Simulation summary

- iridium (Ir) in Fm-3m, #225, in hydrostatic tension: r2SCAN meta-GGA (remark: past the first instability in r2SCAN) length of the most stretched Ir–Ir bond at 8% mean linear strain 2.935 Å, length of the most stretched Ir–Ir bond at 10% mean linear strain 2.990 Å, length of the most stretched Ir–Ir bond at 12% mean linear strain 3.044 Å, length of the most stretched Ir–Ir bond at 14% mean linear strain 3.098 Å, length of the most stretched Ir–Ir bond at 16% mean linear strain 3.153 Å, length of the most stretched Ir–Ir bond at 18% mean linear strain 3.207 Å